tetragonal intermetallic V$_2$Mn$_3$Al (space group P4/mmm) was studied in PBEsol, where its electronic DOS in a window of about ±0.2 eV centered on the Fermi energy equals 0.822 states/eV per atom, its spin polarization near the Fermi level equals -74.89 %, its modulus of rigidity (Hill average) equals 102.2 GPa, its E$_{VRH}$ equals 264.3 GPa, its elastic stiffness constant C$_{11}$ equals 384.0 GPa and its elastic stiffness constant C$_{12}$ equals 117.8 GPa.

tetragonal intermetallic W$_2$NbAl (space group P4$_2$/mmc) was studied in HISS (remark: doubtful), where its electronic DOS in a window of about ±0.2 eV centered on the Fermi energy equals 0.271 states/eV per atom.

Within r2SCAN+SOC, ZrWN (space group Imma) is found to have an electronic DOS in a window of about ±0.2 eV centered on the Fermi energy of 0.407 states/eV per atom.

Within HSE06, cubic AsBi$_3$In$_4$ (space group P$\bar{4}$3m) (on the lattice of Ga4AsBi3) is found to have an electronic DOS in a window of about ±0.2 eV centered on the Fermi energy of 0.010 states/eV per atom.